| Formula | Space group | System | Method | Result |
|---|---|---|---|---|
| tetragonal WK4O5 | I4 | - | DFT (r2SCAN) | shear modulus (Hill average) 13.95 GPa; Young's modulus (Hill average) 36.34 GPa; elastic constant C11 39.40 GPa; elastic constant C12 26.38 GPa; elastic constant C13 25.05 GPa |
| cubic FeYSrBaO6 | F-43m | - | MACE-MPA-0 (machine-learned potential) | shear modulus (Hill average) 51.69 GPa; Young's modulus (Hill average) 134.1 GPa; elastic constant C11 186.3 GPa; elastic constant C12 72.16 GPa; elastic constant C44 48.38 GPa; Poisson's ratio (Hill average) 0.297 |
| monoclinic In2ZnCu2Se5 | Cm | constrained to the Cu2CdIn2Se5 lattice | DFT (r2SCAN) | shear modulus (Hill average) 24.31 GPa; Young's modulus (Hill average) 62.51 GPa; Poisson's ratio (Hill average) 0.286; longitudinal speed of sound in a polycrystal 3.896 km/s; transverse speed of sound in a polycrystal 2.133 km/s; elastic Debye temperature 240.9 K |
| tetragonal ZnAgPO4 | I-4 | - | SevenNet-0 (machine-learned potential) | shear modulus (Hill average) 17.93 GPa; Young's modulus (Hill average) 48.15 GPa; elastic constant C11 84.14 GPa; elastic constant C12 55.42 GPa; elastic constant C13 39.45 GPa; elastic constant C33 50.94 GPa |
| cubic Al3Ir8Mg4Si | Pm-3m | - | SevenNet-l3i5 (machine-learned potential) | shear modulus (Hill average) 62.71 GPa; Young's modulus (Hill average) 168.9 GPa; elastic constant C11 234.6 GPa; elastic constant C12 157.6 GPa; elastic constant C44 86.94 GPa; Poisson's ratio (Hill average) 0.346 |
| orthorhombic Pb3AlPd2 | Fmm2 | - | PET-OMAD-S (machine-learned potential) | shear modulus (Hill average) 20.58 GPa; Young's modulus (Hill average) 56.65 GPa; Poisson's ratio (Hill average) 0.376; longitudinal speed of sound in a polycrystal 3.046 km/s; transverse speed of sound in a polycrystal 1.357 km/s; elastic Debye temperature 164.4 K |
| MgSb2O6 | P-31m | - | DFT (r2SCAN) | shear modulus (Hill average) 71.70 GPa; Young's modulus (Hill average) 182.1 GPa; elastic constant C11 308.8 GPa; elastic constant C12 133.6 GPa; elastic constant C13 62.49 GPa |
| rhombohedral Cu7W6 | R-3m | - | EAM (force field) | shear modulus (Hill average) 84.81 GPa; Young's modulus (Hill average) 224.3 GPa; elastic constant C11 365.3 GPa; elastic constant C12 168.7 GPa; elastic constant C13 132.7 GPa; elastic constant C33 308.7 GPa |
| monoclinic LuLiF4 | P2/c | - | DFT (PBEsol) | shear modulus (Hill average) 24.89 GPa; Young's modulus (Hill average) 68.46 GPa; energy relative to the I41/a structure 19.34 meV/atom; Poisson's ratio (Hill average) 0.375; longitudinal speed of sound in a polycrystal 4.445 km/s |
| monoclinic SnLa4PTe2 | P2/m | - | MACE-MPA-0 (machine-learned potential) | shear modulus (Hill average) 30.82 GPa; Young's modulus (Hill average) 77.41 GPa; Poisson's ratio (Hill average) 0.256; longitudinal speed of sound in a polycrystal 3.946 km/s; transverse speed of sound in a polycrystal 2.260 km/s; elastic Debye temperature 232.9 K |
| trigonal Ga2AlAs2Bi | P3m1 | constrained to the Ga2AlAs2Sb lattice | PET-OMAD-S (machine-learned potential) | shear modulus (Hill average) 26.02 GPa; Young's modulus (Hill average) 68.53 GPa; elastic constant C11 94.41 GPa; elastic constant C12 46.96 GPa; elastic constant C13 39.39 GPa; elastic constant C33 122.7 GPa |
| rhombohedral Mn2SbBi | R-3m | constrained to the Sc2SbBi lattice | PET-OMat-S (machine-learned potential) | shear modulus (Hill average) 13.35 GPa; Young's modulus (Hill average) 34.74 GPa; elastic constant C11 46.79 GPa; elastic constant C12 19.86 GPa; elastic constant C13 21.76 GPa; elastic constant C33 42.03 GPa |